formula	symmetry	system	experiment	theory	remark	result
Sc6In2O	Fm-3m	(100) slab	-	DFT (r2SCAN)	-	surface energy γ 1.3 J/m^2
monolayer HfS2 stacked on monolayer Mo0.5W0.5Se2	-	-	-	r2SCAN+rVV10	-	interlayer binding energy 15.6 meV Å⁻²; interlayer distance 3.45 Å; potential step due to the interface dipole 0.0612 eV
In0.5625Al0.25Ga0.1875As/In0.375Ga0.625As0.8125Sb0.1875 on InP(001)	-	-	-	HSE06 + SOC	-	conduction band offset ΔE_c (positive if lower in In0.5625Al0.25Ga0.1875As) -0.143 eV; valence band offset ΔE_v (positive if lower in In0.375Ga0.625As0.8125Sb0.1875) -0.333 eV; calculated bandgap of In0.5625Al0.25Ga0.1875As 0.981 eV; calculated bandgap of In0.375Ga0.625As0.8125Sb0.1875 0.505 eV
TiN on Cd2SeTe(110)	-	-	-	DFT (r2SCAN)	-	interfacial energy γ 1.63 J/m^2
InAs/In0.125Al0.875As0.4375Sb0.5625 on InP(001)	-	-	-	HSE06 + SOC	-	conduction band offset ΔE_c (positive if lower in InAs) 1.10 eV; valence band offset ΔE_v (positive if lower in In0.125Al0.875As0.4375Sb0.5625) -0.0205 eV; calculated bandgap of InAs 0.319 eV; calculated bandgap of In0.125Al0.875As0.4375Sb0.5625 1.40 eV
CaCo2O4	P21/m	-	-	DFT (r2SCAN)	-	mass per unit volume 4.95 g/cc; formation energy with respect to competing phases -36 meV/atom; E_coh 5.19 eV per atom
Ti6SnO	P6_3/m	-	-	DFT (r2SCAN)	-	E_f -0.9 eV per atom
Pnma GeSe(001) on P21/m HfSe3(001)	-	-	-	r2SCAN+rVV10	-	W_sep 0.255 J/m^2; minimum interfacial distance 3.40 Å; interface dipole potential step ΔV 0.0413 eV
MgF2(110) [P4_2/mnm]/Rb2PtCl6(100) [Fm-3m] interface	-	-	-	r2SCAN+rVV10	-	W_sep 0.173 J/m^2; minimum interfacial distance 2.76 Å; interface dipole potential step ΔV 0.648 eV
SnO2(110) [P4_2/mnm]/SiC2N4(100) [Pn-3m] interface, fit 2	-	-	-	r2SCAN+rVV10	-	minimum interfacial distance 1.65 Å
AlGaAs2(001) [P-4m2] [zincblende (100)]/PbTiO3(100) [P4mm] heterointerface	-	-	-	r2SCAN+rVV10 with HSE06 band edges	-	valence band offset ΔE_v (positive if lower in PbTiO3) 1.50 eV; conduction band offset ΔE_c (positive if lower in PbTiO3) 0.391 eV
P-3m1 PtSe2(0001) on R-3m KLaTe2(0001), fit 2	-	-	-	r2SCAN+rVV10 with HSE06 band edges	this method failed a lab check: a barrier's change between two metals on one substrate	barrier height Φ_Bn 2.03 eV; barrier height Φ_Bp -0.0722 eV
MoS2(0001) [P6_3/mmc]/Nb2O5(100) [C2/c] heterointerface	-	-	-	r2SCAN+rVV10 with HSE06 band edges	-	valence band offset ΔE_v (positive if lower in Nb2O5) 2.72 eV; conduction band offset ΔE_c (positive if lower in Nb2O5) 0.0642 eV
GaAs(110) [F-43m]/B(11-20) [R-3m] interface, fit 2	-	-	-	r2SCAN+rVV10	-	W_sep 1.68 J/m^2; minimum interfacial distance 2.00 Å; interface dipole potential step ΔV 0.369 eV
Fm-3m NaBr(100) on R-3m GaGeTe(0001)	-	-	-	r2SCAN+rVV10	-	W_sep 0.180 J/m^2; minimum interfacial distance 3.73 Å; interface dipole potential step ΔV 0.0726 eV
SiTe2(0001) [P-3m1]/ZnO(0001)A [P6_3mc] interface	-	-	-	r2SCAN+rVV10	this method failed a lab check: work of separation	W_sep 0.758 J/m^2
Y3Ni2IrAl3	P-62m	-	-	DFT (r2SCAN)	-	modulus of elasticity in shear 31 GPa; modulus of elasticity 85 GPa
Im-3m Mo(110) on Pnma YF3(010)	-	-	-	r2SCAN+rVV10 with HSE06 band edges	this method failed a lab check: a barrier's change between two metals on one substrate	barrier height Φ_Bn 3.33 eV; barrier height Φ_Bp 6.98 eV
P4/mmm MnGa(001) on Fm-3m HoAs(100)	-	-	-	r2SCAN+rVV10	-	W_sep 2.09 J/m^2; minimum interfacial distance 2.83 Å
ZnGeN2(100) [Pna2_1]/ZnSiN2(100) [Pna2_1] heterointerface	-	-	-	r2SCAN+rVV10 with HSE06 band edges	-	valence band offset ΔE_v (positive if lower in ZnSiN2) 0.396 eV; conduction band offset ΔE_c (positive if lower in ZnSiN2) -1.22 eV
δ-WN	P-6m2	-	-	DFT (r2SCAN)	-	W_adh with Ni(111) (DFT, r²SCAN) 2.70 J/m^2; interfacial energy with Ni(111) (r2SCAN) 0.36 J/m^2; wetting ratio with the nickel (111) surface calculated using the r²SCAN meta-GGA 0.63
KMgF3(100) [Pm-3m]/SrMnO3(100) [Pm-3m] heterointerface	-	-	-	r2SCAN+rVV10 with HSE06 band edges	-	valence band offset ΔE_v (positive if lower in SrMnO3) -3.13 eV; conduction band offset ΔE_c (positive if lower in SrMnO3) 4.72 eV
pyrochlore WO3	-	-	WO3 (P21/c): formation enthalpy = -201.45 kcal/mol (298 K, yellow form)	DFT (r2SCAN)	-	E_f -2.3 eV per atom
TaN/CdSe(000-1)	-	-	-	r2SCAN with HSE06 band edges	this method failed a lab check: a barrier's change between two contacts on one III–V crystal; this method failed a lab check: a barrier's change between two nitrides or other such compounds on Si or Ge	barrier height Φ_Bn -0.111 eV; barrier height Φ_Bp 1.53 eV